DFT results

According to r2SCAN+rVV10, an N atom (bonded to Ru of the surface) of reacted NF3 (split into N (on Ru) and 3 × F (on Ru)) on clean Ru(0001) surface (adsorbed at an areal density of 0.99/nm²) (remark: other products may be lower) has a bond length N-Ru (to the surface) of 1.62 Å and a height above the adsorbate-free surface's top heavy atom of 2.1 Å.